Simulation summary

Crystal & Case & Method & Remark & Result \\
\hline
InF3(01-12) & reaction In* + F* + Hdmae(g) → In(dmae)* + HF(g) (dmae = 2-dimethylaminoethoxide) at a top In atom (originally bonded to 6 F), 1.17 nm² cell & HSE06-D3(BJ)//r2SCAN+rVV10 & not checked against measurements & reaction energy of the ligand's uptake -0.80 eV \\
Ru(MeCp)2 adsorbed on Ru(0001) precovered with 1.3 (MeCp) per nm² & 1.59 nm² surface supercell & rev-vdW-DF2 & this method missed its lab check on clean surfaces & adsorption energy (negative if bound) -0.99 eV; change in adsorption energy from the clean surface (positive if weaker) 0.31 eV \\
α-cristobalite SiO2(101) with 4.9 single silanols per nm² & reaction O-VO(OiPr)2* + H2O → O-V(OH)2(OiPr)2* (addition across a double bond; following O-H* + VO(OiPr)3 → O-VO(OiPr)2* + iPrOH; the grafted V is bonded to one O of the surface), 1.63 nm² cell & RPBE//r2SCAN+rVV10 & not checked against measurements & adsorption energy before reaction (negative if bound) -0.38 eV; reaction energy (from the separated reactants to the product) 0.81 eV; reaction energy (from the separated reactants to the product, at the best site found) 0.93 eV \\
the reaction Rh(CH2CHCHCH2)(Cp)* → Rh(cyclo[CCHCHCHCH])(CH2CHCHCH2)* + H* on Rh(111) precovered with 7.6 CO per nm² & 1.57 nm² cell & RPBE//rev-vdW-DF2 & an adsorbate's ring lies on the surface, and has nearly left its metal; the barrier may be too low, as DFT didn't follow the whole path; the reactant is unbound in this method, so this means little & activation barrier from the adsorbed reactant 0.75 eV \\
amorphous Ga-Zn-O with Ga:Zn = 1:5 & O atom (bonded to 4 Zn at 1.91 to 2.05 Å) (the higher in coupling of 2 such), defect-free quenched configuration #6 & HSE06 on r2SCAN geometries & such values missed their lab check; a learned potential made the glass & quadrupole coupling C_Q of ¹⁷O 3.09 MHz \\
wet HF + HCl etching of the Si–O bond in Si(OH)$_{2}$–O of the cyclic strained-SiO$_{2}$ model Si(OH)$_{2}$O(SiH$_{2}$O)$_{2}$, aqueous & 1 M pre-complexed etchant, +3 explicit H2O, associative route & ωB97M-V/SMD//B3LYP-D4 & this method missed its lab check; in ωB97M-V/SMD it lies below a neighboring minimum, so is no barrier from that side & Gibbs energy of the third transition state relative to the separated reactants (Si-O breaks and H transfer, 25 °C) 40.0 kJ/mol \\
the aqueous cleavage of the Si-O bond of Si(OH)F2-OSiH3 (a cluster model of SiO2) by OH⁻ & 6 further explicit waters, etchant at 1 mol/L, associative path & ωB97M-V/SMD//B3LYP-D4 & this method missed its lab check & electronic energy of the product complex relative to the separated reactants -104.4 kJ/mol \\
beta-Ga$_{2}$O$_{3}$ & defect pair of zirconium replacing gallium and lithium replacing gallium, charge +1, spin 1, on the Ga site with 4 O at a mean 1.84 Å and the Ga site with 6 O at a mean 2.00 Å, about C1 symmetry, nucleus: Zr with 6 O at 2.03 to 2.17 Å, part of the defect, 4.85 Å from the atom with the most spin & hybrid DFT (HSE06) & the sign means little, as η is near 1 & quadrupole coupling eQVzz/h of ⁹¹Zr -35.8 MHz; field-gradient asymmetry η 0.92 \\